Simulation summary

formula  symmetry  theory  result
YCo$_{3}$Si$_{2}$  Imma, orthorhombic  r2SCAN  elastic stiffness constant C$_{11}$ 348 GPa; elastic stiffness constant C$_{12}$ 117 GPa; elastic stiffness constant C$_{13}$ 124 GPa; elastic stiffness constant C$_{22}$ 324 GPa; elastic stiffness constant C$_{23}$ 78.7 GPa; elastic stiffness constant C$_{33}$ 339 GPa
VFe$_{4}$Ni$_{3}$  Immm, orthorhombic  r2SCAN  elastic stiffness constant C$_{44}$ 103 GPa; elastic stiffness constant C$_{55}$ 107 GPa; elastic stiffness constant C$_{66}$ 146 GPa
WMoRhIr  Pmmm, orthorhombic  r2SCAN  elastic stiffness constant C$_{44}$ 216 GPa; elastic stiffness constant C$_{55}$ 277 GPa; elastic stiffness constant C$_{66}$ 221 GPa
K$_{4}$Na$_{2}$TeO$_{6}$  P2$_{1}$/c, monoclinic  r2SCAN  elastic stiffness constant C$_{46}$ -5.9 GPa
Zr$_{2}$AgGa$_{3}$  Cm, monoclinic  r2SCAN  elastic stiffness constant C$_{44}$ 89.5 GPa; elastic stiffness constant C$_{55}$ 58.5 GPa; elastic stiffness constant C$_{66}$ 73.7 GPa; elastic stiffness constant C$_{15}$ 1.9 GPa; elastic stiffness constant C$_{25}$ 8.1 GPa; elastic stiffness constant C$_{35}$ -5.5 GPa
CuAlGe2S6  C2/c  r2SCAN  elastic stiffness constant C$_{11}$ 60.6 GPa; elastic stiffness constant C$_{12}$ 23.3 GPa; elastic stiffness constant C$_{13}$ 13.5 GPa; elastic stiffness constant C$_{22}$ 30.5 GPa; elastic stiffness constant C$_{23}$ 21.4 GPa; elastic stiffness constant C$_{33}$ 53.5 GPa
La4As2N2Se  C2/m  r2SCAN+rVV10  elastic stiffness constant C$_{44}$ 40.6 GPa; elastic stiffness constant C$_{55}$ 24.1 GPa; elastic stiffness constant C$_{66}$ 37.3 GPa; elastic stiffness constant C$_{15}$ -1.2 GPa; elastic stiffness constant C$_{25}$ -10.4 GPa; elastic stiffness constant C$_{35}$ 0.2 GPa
C9H18S2Te  P21  r2SCAN+rVV10  elastic stiffness constant C$_{46}$ 3.3 GPa